* KLiPuSe3 (No. 63): r2SCAN+rVV10 mean K Bader volume 21.8 Å^3, mean Li Bader volume 3.5 Å^3, mean Pu Bader volume 20.1 Å^3, mean Se Bader volume 38.1 Å^3